Simulation summary

weberite strontium pyroantimonate, under biaxial strain of -2.4% in the (001) plane by r2SCAN+D4 -> calculated smallest direct gap 3.000 eV